r2SCAN+rVV10 on rescaled r2SCAN geometries run on orthorhombic TiSi (Pnma), V_Ti–Br complex (remark: not checked against measurements; the lowest interstitial has a host atom off its site, which may take a high barrier to reach; in the undisturbed crystal it would dissolve less, bind to vacancies more strongly and perhaps move faster; the small cell strains the interstitial, raising its energy) finished: log10 of the vacancy concentration per host atom required to trap 50% of the Br at 100 °C = -65.0, log10 of the vacancy concentration per host atom required to trap 50% of the Br at 400 °C = -36.0, log10 of the vacancy concentration per host atom required to trap 50% of the Br at 800 °C = -22.6